DFT results

When Zr$_{4}$Al$_{3}$ [P6/mmm] (0.2 atomic percent excess zirconium) is calculated with RPBE + dilute-defect thermodynamics (remark: the same calculation in r2SCAN missed its lab check on diffusion in compounds; a lower path may exist), the c-axis effective activation energy for diffusion mediated by Al vacancies at 300 °C, E$_{f}$ + E$_{m}$ is 7.28 eV, the Q$_{eff}$ ∥ c (300 °C, Zr antisite-vacancy pair, formation + migration) is 5.77 eV, the effective activation energy for divacancy-mediated diffusion along the c axis at 300 °C (formation + migration) is 5.70 eV, the Q$_{eff}$ (Al interstitial, ∥ c, 300 °C), formation plus migration is 5.78 eV and the Q$_{eff}$ (Zr interstitial, ∥ c, 300 °C), formation plus migration is 4.75 eV.
We ran B2GP-PLYP-D3(BJ)//ωB97X-D3(BJ) on the CdCl + Cl⁻ channel of DEA to gaseous CdCl$_{2}$ (remark: not checked against measurements) and found that its thermochemical threshold at 0 K is 0.30 eV.
When perovskite KTaO3 ((001) film at +2% biaxial strain, space group Amm2, pseudocubic axes a ≤ b, single domain at 0 K and fixed strain) is calculated with DFT (LDA) (remark: the same calculation in r2SCAN+rVV10 missed its lab check; the cell is polar, so this may be a frozen ferroelectric's response; the soft mode is very sensitive to the pseudopotentials), the avg. static dielectric constant κ is 50.2, the static relative permittivity along the film normal is 46.2, the total (electronic + ionic) dielectric constant along a is 52.2, the static κ along the b axis is 52.2 and the c-axis static dielectric constant is 46.2.
We ran DFT (PBEsol) on Al-substituted polar orthorhombic HfO$_{2}$ with Al on 6.25% of cation sites and 1.56% of the O sites vacant to compensate it (Hf$_{30}$Al$_{2}$O$_{63}$ SQS supercell, one configuration, matched to the polar phase's (111) plane at 0% biaxial strain, own lowest-energy orientation) (remark: not checked against measurements) and found that its shortest pseudocubic lattice parameter is 4.998 angstrom, its b$_{pc}$ (a$_{pc}$ ≤ b$_{pc}$ ≤ c$_{pc}$) is 5.021 angstrom and its longest pseudocubic lattice parameter is 5.222 angstrom.